DFT results

[r2SCAN + spin-orbit coupling] Ba2Pd (space group Pnma), r2SCAN structure, axes b < a < c: ballistic conductance per unit area across the (111) plane = 0.238 ×10¹⁵ S/m²
[optB88-vdW//rev-vdW-DF2] surface reaction SiH2Br2_ads → SiHBr2_ads + H_ads on single-crystal Mo(111) (remark: not checked against measurements): surface reaction energy ΔE, each adsorbate in its own cell = -2.18 eV
[RPBE//rev-vdW-DF2] CH3C(O)CHCC adsorbed on Si-terminated CoSi2(111) (remark: the same calculation in rev-vdW-DF2 missed its lab check; the surface itself rearranges): formation energy E_f with respect to gaseous CH4, H2O and H2 = 7.25 eV
[r2SCAN+rVV10] amorphous SiO2 with 4.1 OH groups per square nanometer, reaction O-H* + O-SiH2(NHtBu)* → (O)2SiH2* + tBuNH2 (later ligand exchange; following O-H* + SiH2(NHtBu)2 → O-SiH2(NHtBu)* + tBuNH2; the grafted Si is bonded to one O of the surface), 1.45 nm² cell (remark: may be largely strain; one patch of a glass that a learned potential made): zero-point vibrational contribution to the energy of reaction to the separated products = 0.03 eV
[r2SCAN meta-GGA] substitutional Si on the C site near the SiO2/4H-SiC(11-20) interface, 3.7 Å into the 4H-SiC from interface 2, at a site bonded to 4 Si (remark: one site in one model; includes a wider rearrangement of the stack; not converged with the cell's size; its depth differs with its charge; the same calculation in HSE06 missed its lab check): U_eff (q = +3) = 0.17 eV, U_eff (q = +2) = 1.02 eV, U_eff (q = +1) = -0.93 eV
[RPBE + a Boltzmann size-effect model] delta-Al3Ni2, averaged over orientations, single crystal with fully diffuse surfaces (remark: not checked against measurements; its bulk resistivity comes from a calculation that missed its lab check): resistivity of a 5 nm wide square wire at 295 K = 35.4 μΩ-cm, resistivity of a 10 nm wide square wire at 295 K = 20.8 μΩ-cm, resistivity of a 20 nm wide square wire at 295 K = 13.3 μΩ-cm, resistivity of a 50 nm wide square wire at 295 K = 8.71 μΩ-cm
[DFT (PBEsol)] Si(100)-(2×1):H with one H bonded to each Si of every dimer, band of the skeletal bend at N bonded to two C and Hf (mixed with the skeletal bend at Hf bonded to three N and Si; the higher in wavenumber of 2 such; 2 modes per cell) at the reacting site after the step Si-H* + Hf(NEtMe)4 → Si-Hf(NEtMe)3* + HNEtMe, 1.2 nm² cell (remark: not checked against measurements; the product may have lower forms; rough, from few k-points): sum of the two in-plane components of the infrared intensity per cell = 20 km/mol
[r2SCAN ΔSCF] TiN(001)/a-HfO2/TiN(001) (+5.2 O/nm²), mean line of the regular N atoms inside the electrode in a stack (remark: one small model of the interface; the stack has a lower, rebuilt form): BE(N 1s) from the Fermi level after calibration against a single measured line = 397.29 eV
[r2SCAN with half a core hole] amorphous In-Ga-Zn oxide (In:Ga:Zn = 3:1:2), O atom (of a hydroxyl; neighbours In at 2.32 Å (which has 6 O), In at 2.34 Å (6 O), In at 2.36 Å (6 O); H at 0.972 Å; 0.97 Å from the defect) at interstitial H (charge +1; as a hydroxyl; nearest metals In at 2.6 Å, In at 2.6 Å, In at 2.7 Å, In at 3.1 Å and In at 3.3 Å), 1 eV broadening, energy scale calibrated to ZnO's measured peak (remark: not checked against measurements; a learned potential made the glass): O K-edge absorption cross section at the 1st of 3 peaks = 1.12 Mb, O K-edge XANES peak height (absolute cross section, 2nd of 3 peaks) = 0.96 Mb, O K-edge XANES peak cross-section (peak 3 of 3) = 1.05 Mb
[HISS] vacant oxygen site to which H and F have been added near the boundary between an amorphous SiO2 film and the underlying amorphous InGaZnO4 (model #2), 6.6 Å into the amorphous InGaZnO4 from interface 1 (remark: one site in one model; the glass itself may hold the carrier; the same calculation in HSE06 missed its lab check): (+2/0) charge transition level above the VBM of amorphous InGaZnO4 = 3.53 eV
[HSE06 hybrid DFT] Ge-I, B_Ge-v_Ge pair, at the measured lattice, charge 0, spin 1/2, about Cs symmetry, nucleus: Ge with 3 Ge at 2.47 to 2.54 Å, 3.61 Å from the atom with the most spin, mean of 2 alike (remark: sensitive to the k-mesh; rough, as it's sensitive to the k-mesh; the isotropic part lacks core polarization): isotropic ⁷³Ge hyperfine constant = -34.2 MHz, b(⁷³Ge) (hyperfine tensor with A∥ = a + 2b) = -1.15 MHz
[r2SCAN+rVV10] a-SiOₓ (x = 1.5, Si44O66 model), reaction Si-Si + H2O → Si-OH + H-Si of one molecule with one Si-Si bond, at one 2.41 Å bond picked for a low transition state, with the attacked Si bonded to 2 O and 2 Si, and the leaving Si to 4 Si at angles of 97°, 118° and 121° to the bond (remark: this method missed its lab check on reaction energies; the glass is a bond-switching model): energy change on reaction, starting from the free gas and the gas-free glass (negative when favoured) = -0.35 eV
[rev-vdW-DF2] reaction Ru(dmbd)(CO)3(g) + 17 O3(g) → Ru(s) + 6 CO2(g) + 3 CO(g) + 17 O2(g) + 5 H2O(g), dmbd: 2,3-dimethylbutadiene (remark: this method missed its lab check, putting depositions too far uphill): ZPE-uncorrected reaction energy (electronic energies only) = -54.59 eV, ΔG_rxn (200 °C, each gas at 1 bar) = -63.42 eV, ΔG_rxn (300 °C, each gas at 1 bar) = -65.28 eV, ΔG_rxn (400 °C, each gas at 1 bar) = -67.10 eV
[ωB97X-D3(BJ)] gaseous Si(GeH3)F3⁺, doublet, cation of: trifluoro(germyl)silane: zero-point vibrational energy (ZPVE) = 0.872 eV, lowest harmonic vibrational frequency = 80 1/cm, maximum harmonic vibrational wavenumber = 2266 1/cm
[scalar-relativistic PBE0] single gas-phase pair of neutral Cu and Xe atoms, lowest electronic state found, relative to the separate atoms (remark: not checked against measurements): interaction energy ΔE_int at 0.3 Å = 9457.8 eV, interaction energy ΔE_int at 0.35 Å = 6359.4 eV, interaction energy ΔE_int at 0.4 Å = 4474.6 eV, interaction energy ΔE_int at 0.45 Å = 3166.0 eV, interaction energy ΔE_int at 0.5 Å = 2260.3 eV, interaction energy ΔE_int at 0.6 Å = 1239.9 eV
[r2SCAN+rVV10] SiH3(NMe2) adsorbed on bare TiN(111), ending in Ti, coverage 1.08 per nm², intact (remark: the slab's magnetism is unchecked; the slab's magnetism is probably much exaggerated; at best metastable, as a reacted form is lower in r2SCAN+rVV10): slab deformation energy = 0.05 eV, adsorbate strain energy (distortion/interaction analysis) = 2.07 eV, interaction energy between the distorted adsorbate and distorted surface = -5.56 eV, dispersion component of the adsorption energy from the nonlocal correlation functional = -0.49 eV
[HSE06 ΔSCF on r2SCAN+rVV10 geometries] bare a-InGaZnO4, surface In atom (bonded to 3 O, and to C of the adsorbate; 0.5 Å below the adsorbate-free surface's top heavy atom) beside reacted ZnMe2 (split into CH3Zn (on O) and CH3 (on In)), coverage 0.86 per nm² (remark: its lab check passed, but had no case like this; one small patch, and a learned potential made the glass; its calibration, in a metal, may not carry over; other products may be lower): In 3d5/2 BE (vs. E_vac of the adsorbate-free surface, one-point calibration to experiment) = 450.30 eV
[r2SCAN + a Boltzmann size-effect model] YAu2 (space group I4/mmm), (100) top surface, current along [010], single crystal with fully diffuse surfaces (remark: not checked against measurements; its bulk resistivity comes from a calculation that missed its lab check): ρ_film (5 nm, 295 K) = 26.0 μΩ-cm, ρ_film (10 nm, 295 K) = 19.2 μΩ-cm, ρ_film (20 nm, 295 K) = 15.5 μΩ-cm
[HSE06 hybrid DFT] o-HfO2 (space group Pca2_1), S_O defect, on the 4a site with 3 Hf + 1 O neighbours at a mean 2.21 Å, with the pure elements as reservoirs (remark: not checked against measurements): formation energy with the Fermi level at midgap = 5.11 eV, lowest-formation-energy charge state at midgap = 0.00 e, formation energy (charge +4, Fermi level at VBM) = -1.33 eV, formation energy (charge +2, Fermi level at VBM) = 1.29 eV, formation energy (charge 0, Fermi level at VBM) = 5.11 eV
[r2SCAN on r2SCAN+rVV10 geometries] clean RuAl(110), surface Al atom (bonded to 6 Ru and 3 Al, and to Cl of the adsorbate; level with the adsorbate-free surface's top heavy atom; one of 2 alike) beside reacted WCl5 (split into Cl3W (on Al and Ru) and 2 × Cl (on Al and Ru)), coverage 1.00 per nm² (remark: other products may be lower): ground-state q_Bader(Al) = 1.87 e, Bader charge on Al in the core-hole state, including the charge of the hole = 0.54 e
[LAK + Boltzmann transport] smooth, clean B20-CoSi(110) surface, Si-terminated, cut with its top layer 0.39 Å above the next (Si) layer, primitive surface cell (remark: the same calculation in r2SCAN missed its lab check on pure metals; leaves out conduction by topological surface states): 1 - p (0 for a specular surface) = 0.133, resistivity increase due to surface scattering times film thickness, per surface, for thick films, averaged over the direction of current flow = 32.22 μΩ cm nm, (ρ − ρ_bulk)·d per surface of a thick film, current parallel to [001] = 38.11 μΩ cm nm, (ρ − ρ_bulk)·d per surface of a thick film, current parallel to [1-10] = 26.12 μΩ cm nm, surface diffuseness 1 − p of the unrelaxed structure (0 = fully specular) = 0.119, (ρ − ρ_bulk)·d per surface of a thick film in the fully diffuse limit = 241.97 μΩ cm nm
[r2SCAN-D4//PBE0-D3(BJ)] gaseous RhCl(CO)2, 10 Pa in 100 Pa of N2 (remark: not checked against measurements): log10 of the equilibrium monomer fraction at 100 °C, per formula unit = -9.1, log10 of the equilibrium monomer fraction at 200 °C, per formula unit = -5.6, log10 of the equilibrium monomer fraction at 300 °C, per formula unit = -3.4, log10 of the equilibrium monomer fraction at 400 °C, per formula unit = -1.8
[ωB97M-V//ωB97X-D3(BJ)] gaseous [AlMe2Cl]2, name: chlorodimethylaluminium dimer: contribution of aluminum 3p atomic orbitals to the molecular orbital holding the excess electron in the rearranged anion = 42 %, contribution of carbon 2p atomic orbitals to the molecular orbital holding the excess electron in the rearranged anion = 16 %, contribution of chlorine 3p atomic orbitals to the molecular orbital holding the excess electron in the rearranged anion = 11 %, contribution of aluminum 3s atomic orbitals to the molecular orbital holding the excess electron in the rearranged anion = 10 %, contribution of hydrogen 1s atomic orbitals to the molecular orbital holding the excess electron in the rearranged anion = 5 %, contribution of carbon 2s atomic orbitals to the molecular orbital holding the excess electron in the rearranged anion = 4 %
[r2SCAN+rVV10] saturated AlN(10-10) with one Al–NH2 bond per topmost Al and one N–H bond per topmost N, band of the C-H stretch of CH3 bonded to N (the highest in wavenumber of 3 such; 3 modes per cell) at the reacting site after the step N-H* + Hf(NMe2)4 → N-Hf(NMe2)3* + HNMe2, 0.9 nm² cell (remark: noisy force constants; the product may have lower forms): intensity-weighted centroid of the harmonic frequencies = 3088 1/cm, Morse-estimated fundamental ν01 = 2956 1/cm, ω_harm (D in place of H) = 2281 1/cm